FeCoB2 in Pmn21 | r²SCAN | volume 8 Å³/atom